Computed values

## amorphous mixed oxide of indium, gallium and zinc in the atomic proportions 2:3:1, O vacancy with one H 2.3 Å away (charge 0; as H on metal; the missing O was bonded to 2 Ga and 1 Zn; the metals nearest to the vacant site are Ga at 1.6 Å, Zn at 2.6 Å, Ga at 2.9 Å, Zn at 3.4 Å and Ga at 3.4 Å)
LAK on r2SCAN geometries results
remark: not checked against measurements; a learned potential made the glass; this form is never the stable one in HSE06
standard deviation of the whole ESR pattern from In, Ga and H hyperfine splittings: 143.3 mT
standard deviation of the whole ESR pattern from In, Ga and H hyperfine splittings (without the nucleus that adds most): 26.4 mT
participation ratio of the spin (as a share of a cell of about 170 atoms): 0.021

## amorphous mixed oxide of indium, gallium and zinc in the atomic proportions 1:2:1, O vacancy with one H 3.7 Å away (charge 0; as H on metal; the missing O was bonded to 1 In and 2 Ga; the metals nearest to the vacant site are In at 1.7 Å, Ga at 1.8 Å, In at 2.7 Å, Ga at 2.8 Å and Ga at 3.2 Å)
HSE06 on r2SCAN geometries results
remark: not checked against measurements; a learned potential made the glass; it may ionize in a larger cell; this form is never the stable one in HSE06
standard deviation of the whole ESR pattern from In, Ga and H hyperfine splittings: 249.4 mT
standard deviation of the whole ESR pattern from In, Ga and H hyperfine splittings (without the nucleus that adds most): 42.2 mT
participation ratio of the spin (as a share of a cell of about 170 atoms): 0.050

## gallium zinc oxide (amorphous, 1 Ga per 5 Zn), O vacancy (charge +1)
HSE06 on r2SCAN geometries results
remark: not checked against measurements; a learned potential made the glass; such forms are almost never the stable ones; some sites may ionize in a larger cell; some sites aren't minima in HSE06; some sites have a separate and much higher structure than the next lower charge's
standard deviation of the whole ESR pattern from In, Ga and H hyperfine splittings (mean over 31 sites): 32.4 mT
standard deviation of the whole ESR pattern from In, Ga and H hyperfine splittings (lowest of 31 sites): 0.2 mT
standard deviation of the whole ESR pattern from In, Ga and H hyperfine splittings (highest of 31 sites): 84.4 mT
scatter (1σ) of the standard deviation of the whole ESR pattern from In, Ga and H hyperfine splittings (over 31 sites): 31.8 mT

## amorphous mixed oxide of indium, gallium and zinc in the atomic proportions 3:1:1, O vacancy with one H 3.0 Å away (charge 0; as H on metal; the missing O was bonded to 2 In, 1 Ga and 1 Zn; the metals nearest to the vacant site are In at 2.0 Å, In at 2.1 Å, In at 2.5 Å, Zn at 2.6 Å and Ga at 3.2 Å)
LAK on r2SCAN geometries results
remark: not checked against measurements; a learned potential made the glass; this form is never the stable one in HSE06
standard deviation of the whole ESR pattern from In, Ga and H hyperfine splittings: 280.1 mT
standard deviation of the whole ESR pattern from In, Ga and H hyperfine splittings (without the nucleus that adds most): 129.6 mT
participation ratio of the spin (as a share of a cell of about 170 atoms): 0.053

## amorphous InGaZnO4, O vacancy holding one H (charge 0; as H on metal; the missing O was bonded to 1 In, 2 Ga and 1 Zn; nearest metals Ga at 1.8 Å, Zn at 2.1 Å, In at 2.3 Å, Ga at 2.4 Å and In at 3.3 Å)
HSE06 on r2SCAN geometries results
remark: not checked against measurements; a learned potential made the glass; it may ionize in a larger cell; this form is never the stable one in HSE06
standard deviation of the whole ESR pattern from In, Ga and H hyperfine splittings: 376.7 mT
standard deviation of the whole ESR pattern from In, Ga and H hyperfine splittings (without the nucleus that adds most): 16.4 mT
participation ratio of the spin (as a share of a cell of about 170 atoms): 0.044